| compound | symmetry | system | method | remark | result |
|---|---|---|---|---|---|
| CoFe6Mn | Amm2, orthorhombic | - | GGA-PBE | - | electronic density of states near the Fermi level (within about 0.4 eV) 0.988 states/eV per atom; spin polarisation of the electronic states near the Fermi level 34.65 %; largest local magnetic moment (spin contribution) 2.354 μ_B |
| N3NbTiZr | P3m1, trigonal | - | RPBE | - | electronic density of states near the Fermi level (within about 0.4 eV) 0.391 states/eV per atom |
| Co2NiPtSi4 | Pmm2, orthorhombic | (1,1) superlattice | LDA | doubtful | electronic density of states near the Fermi level (within about 0.4 eV) 0.448 states/eV per atom |
| Mo3Nb2W3 | R-3m, rhombohedral | (1,1) superlattice | WC | - | electronic density of states near the Fermi level (within about 0.4 eV) 0.486 states/eV per atom |
| Ge2LaNi2 | I4/mmm, tetragonal | - | LDA | - | electronic density of states near the Fermi level (within about 0.4 eV) 0.766 states/eV per atom |
| SSeTa | R3m, rhombohedral | (4,4) superlattice | PBE+D3(BJ) | - | electronic density of states near the Fermi level (within about 0.4 eV) 0.529 states/eV per atom |
| AgSnY | P6_3mc, hexagonal | - | GGA-PBE | - | electronic density of states near the Fermi level (within about 0.4 eV) 0.221 states/eV per atom |
| Mg2AuAgZnCd | P-6m2 | 1 + 1 superlattice | GGA-PBEsol | - | electronic density of states near the Fermi level (within about 0.4 eV) 0.275 states/eV per atom |
| PdRh | P4/mmm, tetragonal | (1,1) superlattice | LDA | - | electronic density of states near the Fermi level (within about 0.4 eV) 1.606 states/eV per atom |
| γ-TiAl | P4/mmm | 1 + 1 superlattice | vdW-DF-cx | - | electronic density of states near the Fermi level (within about 0.4 eV) 0.864 states/eV per atom; Drude ħω_p (rms average over x, y and z) 4.932 eV; intraband plasma energy for polarisation parallel to the basal plane 5.109 eV; Drude plasma energy ħω_p along the c axis 4.559 eV; direction-averaged ρλ 8.736 10⁻¹⁶ Ω m²; ρλ figure of merit for basal-plane transport 8.115 10⁻¹⁶ Ω m² |
| Cr2N4TiZr | P4/mmm, tetragonal | (1,1) superlattice | TPSS | - | electronic density of states near the Fermi level (within about 0.4 eV) 0.341 states/eV per atom; spin polarisation of the electronic states near the Fermi level -3.62 %; largest local magnetic moment (spin contribution) 2.557 μ_B |
| Sn | P6_3/mmc, hexagonal | - | GGA-PBE | doubtful | electronic density of states near the Fermi level (within about 0.4 eV) 0.583 states/eV per atom |
| BiGa2In2P2Sb | P3m1, trigonal | (2,2) superlattice | LDA | - | electronic density of states near the Fermi level (within about 0.4 eV) 0.229 states/eV per atom |
| TaMoSe2S2 | P3m1 | 4 + 4 superlattice | rev-vdW-DF2 | - | electronic density of states near the Fermi level (within about 0.4 eV) 0.365 states/eV per atom |
| BaSrW2O6 | P4/mmm | - | r²SCAN | - | electronic density of states near the Fermi level (within about 0.4 eV) 0.329 states/eV per atom |
| Ta3CN2 | P-6m2 | - | GGA-PBEsol | - | electronic density of states near the Fermi level (within about 0.4 eV) 0.381 states/eV per atom |
| C2Ta2TiV | Pm, monoclinic | - | SCAN | - | electronic density of states near the Fermi level (within about 0.4 eV) 0.430 states/eV per atom |
| Hf6AlSn | Pm-3 | - | rSCAN | - | electronic density of states near the Fermi level (within about 0.4 eV) 1.036 states/eV per atom |
| MoN4WZr2 | P-6m2, hexagonal | (2,2) superlattice | GGA-PBE | - | electronic density of states near the Fermi level (within about 0.4 eV) 0.428 states/eV per atom |
| FGeSiY3 | P-4m2, tetragonal | (2,2) superlattice | GGA-PBEsol | - | electronic density of states near the Fermi level (within about 0.4 eV) 0.675 states/eV per atom |
| Co6TaV | Cmme, orthorhombic | (2,2) superlattice | GGA-PBE | - | electronic density of states near the Fermi level (within about 0.4 eV) 1.133 states/eV per atom; spin polarisation of the electronic states near the Fermi level -30.50 %; largest local magnetic moment (spin contribution) 1.073 μ_B |
| Ge4S4Se3Te | P3m1, trigonal | - | revPBE+D3(BJ) | - | electronic density of states near the Fermi level (within about 0.4 eV) 0.290 states/eV per atom |
| AgLiTi2 | P4mm, tetragonal | - | GGA-PBE | - | electronic density of states near the Fermi level (within about 0.4 eV) 0.624 states/eV per atom; maximum zone-centre phonon frequency ω_max of the modelled cell 335.2 cm-1 |
| CRu3Zr | Pm-3m, cubic | - | MS2 | - | electronic density of states near the Fermi level (within about 0.4 eV) 0.332 states/eV per atom |
| C2Cr2NbRu | P4mm, tetragonal | - | LDA | - | electronic density of states near the Fermi level (within about 0.4 eV) 0.769 states/eV per atom; spin polarisation of the electronic states near the Fermi level -6.52 %; largest local magnetic moment (spin contribution) 0.376 μ_B |
| HfNTi | Pmn2_1, orthorhombic | - | GGA-PBE | - | electronic density of states near the Fermi level (within about 0.4 eV) 0.501 states/eV per atom |
| NbSe2Te2W | P3m1, trigonal | - | r2SCAN+rVV10 | doubtful | electronic density of states near the Fermi level (within about 0.4 eV) 0.419 states/eV per atom |
| 6R-S2Ta | - | - | r²SCAN | - | electronic density of states near the Fermi level (within about 0.4 eV) 0.494 states/eV per atom |
| BLi | P6_3/mmc, hexagonal | - | WC | - | electronic density of states near the Fermi level (within about 0.4 eV) 0.131 states/eV per atom |
| MoN4Ta2W | P-6m2, hexagonal | (1,1) superlattice | GGA-PBEsol | - | electronic density of states near the Fermi level (within about 0.4 eV) 0.407 states/eV per atom |
| CNTa2 | P-6m2, hexagonal | (1,1) superlattice | GGA-PBE | - | electronic density of states near the Fermi level (within about 0.4 eV) 0.508 states/eV per atom |
| hcp Lu | - | - | GGA-PBE | - | electronic density of states near the Fermi level (within about 0.4 eV) 1.534 states/eV per atom |